With optB88-vdW, we obtain for an atomically thin sheet of nickel phosphorus triselenide in R-3, rhombohedral (2-layer slab) (remark: not the ground state) a density of states within about 0.2 eV of the Fermi level of 0.439 states/eV per atom, a spin polarisation near the Fermi level of -7.22 % and a largest spin moment on one atom of 1.076 μB.

With HISS, we obtain for the VRh (100) surface in Cmmm, orthorhombic (film thickness 8.6 Å) a density of states within about 0.2 eV of the Fermi level of 0.653 states/eV per atom.

With r2SCAN, we obtain for the TiIn3 (100) surface in I4/mmm, tetragonal (film thickness 8.3 Å) a density of states within about 0.2 eV of the Fermi level of 0.948 states/eV per atom.

Calculations on the PuMn2Si2 (100) surface in I4/mmm, tetragonal (film thickness 3.8 Å) with LDA yield a density of states within about 0.2 eV of the Fermi level of 1.168 states/eV per atom and a spin polarisation near the Fermi level of 54.37 %.

With PBEsol, we obtain for Sc3Ru2Co in Cmmm, orthorhombic a density of states within about 0.2 eV of the Fermi level of 0.761 states/eV per atom, a shear modulus (Hill average) of 62.77 GPa, a Young's modulus (Hill average) of 164.9 GPa, a Poisson's ratio (Hill average) of 0.314, a longitudinal speed of sound in a polycrystal of 5.710 km/s and a transverse speed of sound in a polycrystal of 2.974 km/s.

With PBEsol, we obtain for the CaAg2Ga (100) surface in Pnma, orthorhombic (film thickness 3.9 Å) (remark: doubtful) a density of states within about 0.2 eV of the Fermi level of 0.533 states/eV per atom.

Calculations on the NpSi (001) surface in Cmcm, orthorhombic (film thickness 13.6 Å) with r2SCAN yield a density of states within about 0.2 eV of the Fermi level of 1.737 states/eV per atom.

With r2SCAN, we obtain for RuRhAlSi in F-43m a density of states within about 0.2 eV of the Fermi level of 0.297 states/eV per atom and a mean Fermi velocity of 3.937 10⁵ m/s.

With PBEsol, we obtain for a (11-20) slab of Co2Ni7 (film thickness ~8 Å, {211}-oriented with respect to the parent cubic axes, Al in place of the outermost Ni) a density of states within about 0.2 eV of the Fermi level of 1.231 states/eV per atom, a spin polarisation near the Fermi level of -58.27 % and a largest spin moment on one atom of 1.692 μB.

With PBEsol, we obtain for BaLaAu4 in P6/mmm, hexagonal a density of states within about 0.2 eV of the Fermi level of 0.566 states/eV per atom, a shear modulus (Hill average) of 15.48 GPa, a Young's modulus (Hill average) of 42.96 GPa, an elastic constant C11 of 116.2 GPa, an elastic constant C12 of 93.85 GPa and an elastic constant C13 of 37.98 GPa.

With LDA, we obtain for the ZnInF6 (11-20) surface in R-3, rhombohedral (film thickness 13.2 Å) a density of states within about 0.2 eV of the Fermi level of 1.071 states/eV per atom.

With r2SCAN, we obtain for the rubidium hyperoxide (010) surface in C2/c, monoclinic (film thickness 6.8 Å) a density of states within about 0.2 eV of the Fermi level of 1.275 states/eV per atom.

Calculations on the (110) surface of Ca2Zn3Ge in Pmc21 (7.6 Å film) with LDA yield a density of states within about 0.2 eV of the Fermi level of 0.592 states/eV per atom.

Calculations on an atomically thin sheet of HfTa2TiSe8 in Cm, monoclinic (1-layer slab) with mBEEF yield a density of states within about 0.2 eV of the Fermi level of 0.439 states/eV per atom.

With r2SCAN+rVV10, we obtain for the Sc5Pd4Zn (110) surface in P4/mmm, tetragonal (film thickness 9.2 Å) (remark: doubtful) a density of states within about 0.2 eV of the Fermi level of 0.609 states/eV per atom.

Calculations on the (100) surface of LaNi9In2 in P4/mbm (8.2 Å film) with HSE06 yield a density of states within about 0.2 eV of the Fermi level of 0.290 states/eV per atom, a spin polarisation near the Fermi level of 11.75 % and a largest spin moment on one atom of 0.937 μB.

Calculations on Ag2Al3 in R-3m, rhombohedral with PBEsol yield a density of states within about 0.2 eV of the Fermi level of 0.336 states/eV per atom.

Calculations on the (110) surface of TiIr8 in I4/mmm (23.0 Å film) with r2SCAN yield a density of states within about 0.2 eV of the Fermi level of 1.086 states/eV per atom.

Calculations on the (010) surface of La2Fe2Al2C in C2/m (10.5 Å film) with r2SCAN+rVV10 yield a density of states within about 0.2 eV of the Fermi level of 0.712 states/eV per atom.

With r2SCAN, we obtain for V2Fe in P-3m1, trigonal a density of states within about 0.2 eV of the Fermi level of 0.449 states/eV per atom.

With r2SCAN, we obtain for the (110) surface of AgCu7 in P4/mmm (3.7 Å film) a density of states within about 0.2 eV of the Fermi level of 0.305 states/eV per atom.

With mBEEF, we obtain for a (110) slab of MgNi2Ga (thickness ≈ 8 Å, Sn substituted for the outermost Ga) a density of states within about 0.2 eV of the Fermi level of 0.614 states/eV per atom.

Calculations on the (110) surface of CrCo4 in I4/m (7.7 Å film) with r2SCAN yield a density of states within about 0.2 eV of the Fermi level of 1.029 states/eV per atom, a spin polarisation near the Fermi level of -4.81 % and a largest spin moment on one atom of 2.293 μB.

With vdW-DF3-opt1, we obtain for a sheet of As3Se4 in R-3m (2 layers) (remark: doubtful) a density of states within about 0.2 eV of the Fermi level of 0.380 states/eV per atom.